Calculated properties

## baddeleyite (zirconia), Pt_{Zr} defect, charge -1, spin 1/2, about C1 symmetry, nucleus: Zr with 7 O at 1.99 to 2.32 Å, 3.97 Å from the atom with the most spin
PBEsol on HSE06 geometries results
remark: hardly checked against measurements for such a metal; this charge is never the stable one; the isotropic part is numerically unsure by about 3 MHz; the isotropic part lacks core polarization
isotropic hyperfine parameter a for zirconium-91: -3.51 MHz